DFT results

Calculations on FrCuPaS3 (space group Cmcm, #63) with r2SCAN+rVV10 yield an electron mass (along a) of 3.8 m_e, an electron mass (along c) of 9.8 m_e and an electron mass (along b) of 27 m_e.

Calculations on AsPO5 (space group C2/c, #15) with r2SCAN yield an electron mass (at 17° from c) of 0.66 m_e, an electron mass (along b) of 0.89 m_e and an electron mass (at 17° from the normal to the bc plane) of 0.98 m_e.

Calculations on AgMnF4·4H2O (space group P21/m) with r2SCAN+U+rVV10 yield an electron mass (along b) of 2.6 m_e, an electron mass (at 2° from a) of 5.8 m_e and an electron mass (at 2° from the normal to the ab plane) of 15 m_e.

With r2SCAN+rVV10, we obtain for RbTaOCl4 (space group C2, #5) an electron mass (at 9° from c) of 0.90 m_e, an electron mass (along b) of 4.0 m_e and an electron mass (at 9° from the normal to the bc plane) of 6.4 m_e.

With r2SCAN, we obtain for Ba3Al10GeO20 (space group C2/m, #12) an electron mass (along b) of 0.41 m_e, an electron mass (at 24° from c) of 0.43 m_e and an electron mass (at 24° from [101]) of 0.46 m_e.

Calculations on C2H5ClN4 (space group P21/c) with r2SCAN+rVV10 yield an electron mass (at 17° from the normal to the bc plane) of 3.1 m_e, an electron mass (at 17° from c) of 12 m_e and an electron mass (along b) of 28 m_e.

Calculations on RbTbP4O12 (space group P21/c, #14) with r2SCAN yield an electron mass (at 13° from the normal to the ab plane) of 0.52 m_e, an electron mass (along b) of 0.54 m_e and an electron mass (at 13° from a) of 0.57 m_e.

Calculations on RbK2CdBr5 (space group I4/mcm, #140) with r2SCAN+rVV10 yield an electron mass (in the ab plane) of 0.50 m_e and an electron mass (along c) of 0.44 m_e.

Calculations on actinium oxyfluoride (AcOF) (space group R-3m, #166) with r2SCAN yield an electron mass (in the ab plane) of 0.38 m_e and an electron mass (along c) of 0.44 m_e.

Calculations on Ca5Au2N4 (space group P4/ncc, #130) with r2SCAN yield an electron mass (in the ab plane) of 0.72 m_e and an electron mass (along c) of 3.4 m_e.

With r2SCAN, we obtain for CuH4P2O6 (space group P21/c) an electron mass (along c) of 14 m_e.

With r2SCAN, we obtain for Pb2Cu(AsO4)2 (space group C2/m, #12) an electron mass (along b) of 2.5 m_e and an electron mass (along a) of 6.9 m_e.

With r2SCAN+rVV10, we obtain for CoAu3(NH3)6(CN)6·2H2O (space group P-1) an electron mass (at 2° from [011]) of 1.2 m_e, an electron mass (at 14° from [11−1]) of 14 m_e and an electron mass (at 24° from a) of 19 m_e.

Calculations on C6H10Br2Cl2CuN8 (space group P21/c) with r2SCAN+rVV10 yield an electron mass (along c) of 3.0 m_e and an electron mass (along b) of 5.4 m_e.

With r2SCAN, we obtain for Ba5Ru2O10 (space group P63/mmc, #194) an electron mass (in the ab plane) of 2.9 m_e and an electron mass (along c) of 9.2 m_e.

Calculations on Tl2MnPa2S6 (space group C2/m, #12) with r2SCAN+rVV10 yield an electron mass (along b) of 2.8 m_e, an electron mass (at 17° from the normal to the bc plane) of 3.3 m_e and an electron mass (at 17° from c) of 6.4 m_e.

Calculations on LaSiP3 (space group Pna21, #33) with r2SCAN yield an electron mass (along a) of 0.40 m_e, an electron mass (along c) of 0.77 m_e and an electron mass (along b) of 6.7 m_e.

With r2SCAN+U, we obtain for Ba2MgMo4O10(SeO3)4 (space group P1) an electron mass (at 7° from b) of 22 m_e and an electron mass (at 15° from [10−1]) of 50 m_e.

With r2SCAN, we obtain for Ra3In4O9 (space group R-3m) an electron mass (in the ab plane) of 0.23 m_e and an electron mass (along c) of 0.21 m_e.

Calculations on Ba2Sr3Sb4 (space group P21/c, #14) with r2SCAN+rVV10 yield an electron mass (along b) of 0.52 m_e, an electron mass (at 5° from c) of 0.73 m_e and an electron mass (at 5° from the normal to the bc plane) of 5.8 m_e.

With r2SCAN+rVV10, we obtain for MgB3O3(OH)5·5H2O (space group P-1) an electron mass (at 14° from the normal to the bc plane) of 0.54 m_e, an electron mass (at 10° from [011]) of 0.55 m_e and an electron mass (at 14° from [01−1]) of 0.56 m_e.

With r2SCAN+rVV10, we obtain for SrLaAgS3 (space group C2/m, #12) an electron mass (along c) of 0.37 m_e, an electron mass (along b) of 0.40 m_e and an electron mass (normal to the bc plane) of 1.1 m_e.

With r2SCAN+rVV10, we obtain for Ca2PbHgCl8 (space group P2/m) an electron mass (at 10° from [10−1]) of 1.1 m_e, an electron mass (along b) of 2.5 m_e and an electron mass (at 12° from [101]) of 3.7 m_e.

With r2SCAN+rVV10, we obtain for Cs3Sc2Cl9 (space group R-3c, #167) an electron mass (in the ab plane) of 40 m_e and an electron mass (along c) of 4.5 m_e.

With r2SCAN, we obtain for Cs3Ca2PaO6 (space group C2/m, #12) an electron mass (along a) of 0.43 m_e, an electron mass (along b) of 0.48 m_e and an electron mass (normal to the ab plane) of 4.0 m_e.

Calculations on Hf2MoO4(PO4)2 (space group Pbcn) with r2SCAN yield an electron mass (along c) of 1.3 m_e.

With r2SCAN, we obtain for MgP2 (space group Cmce, #64) an electron mass (along b) of 0.18 m_e, an electron mass (along c) of 0.25 m_e and an electron mass (along a) of 0.26 m_e.

With r2SCAN+U, we obtain for Li4Mn5O10 (space group P-1) an electron mass (at 10° from the normal to the ab plane) of 1.6 m_e, an electron mass (at 16° from a) of 1.9 m_e and an electron mass (at 16° from the normal to the ac plane) of 4.4 m_e.

Calculations on Mn5V2O8(OH)4 (space group C2/m, #12) with r2SCAN+U yield an electron mass (at 25° from [10−1]) of 10 m_e and an electron mass (at 7° from [101]) of 19 m_e.

With r2SCAN+U, we obtain for Ac2NiOsO8 (space group P-1, #2) an electron mass (at 5° from a) of 0.77 m_e, an electron mass (at 10° from [01−1]) of 2.9 m_e and an electron mass (at 24° from b) of 5.3 m_e.

Calculations on RbHg2BSe4 (space group I222, #23) with r2SCAN+rVV10 yield an electron mass (along a) of 0.11 m_e, an electron mass (along b) of 0.22 m_e and an electron mass (along c) of 0.24 m_e.

With r2SCAN+U+rVV10, we obtain for Rb3Ti2Br9 (space group Cmc21, #36) an electron mass (along a) of 2.0 m_e and an electron mass (along c) of 4.8 m_e.